Calculated properties

When BiCa2O6Ta (space group Amm2) is calculated with MS2, the theoretical band gap is 3.26 eV.
When Al5Ni3PtRu (space group P4mm) is calculated with PBEsol+DMFT, the theoretical band gap is 0.00 eV.
We ran DFT (PBEsol) on TiVO4 (space group Pmc21) (+1.5% biaxial strain in the (001) plane, other dimensions held) and found that its mean nearest-neighbour distance is 1.832 angstrom, its min. V–1NN distance is 1.763 angstrom and its largest V–ligand distance in the first coordination shell is 1.963 angstrom.
We ran vdW-DF2 on Cs3CrO8 (space group I-42m) and found that its effective mass of electrons is 4.58 m₀.
We ran r2SCAN meta-GGA on F6LiNa2 (space group P321) and found that its volume is 11.1 Å^3/atom.
When Ge3Nb5 (space group I4/mcm) is calculated with r2SCAN meta-GGA, the volume is 16.8 Å^3/atom.
When a sheet of BiInSnTe4 (uniaxially strained by +3% along a shortest lattice vector, transverse dimensions unchanged) is calculated with DFT (PBEsol), the energy difference ΔE with respect to the unstrained lattice is 3.083 meV/atom and the in-plane uniaxial stress (+ tensile, − compressive) is 1.572 N/m.
We ran HSE06+D3 on Bi3SbSeTe5 (space group R3m) (at 1 GPa) and found that its theoretical band gap is 0.64 eV.
When NbPt2Al (space group Fm-3m) is calculated with DFT (PBEsol) (remark: without LO-TO splitting), the highest phonon wavenumber at q = 0 (without LO–TO splitting) is 241 cm-1.
We ran N12 on SnTi3C2Se2 (space group P3m1) (at 2 GPa) and found that its volume is 14.3 Å^3/atom.
We ran r2SCAN meta-GGA on Co3Si5W (space group I-4m2) ((001) plane strained biaxially by +1.6%) and found that its theoretical band gap is 0.00 eV.
We ran r2SCAN meta-GGA on Au9MnNb2 (space group P4/mmm) (remark: doubtful) and found that its E_f is 0.06 eV/atom.